DFT results

IrCo4 (#87) / r²SCAN / V/N 12 Å³/atom
Si4CGe3 (#156) / PBEsol / V/N 18 Å³/atom
Sr3Sb2O8 (#166) / HISS+SOC / V/N 16 Å³/atom
CaBiAsO6 (#149) / MACE-MPA-0+D3(BJ) (machine-learned potential) / V/N 13 Å³/atom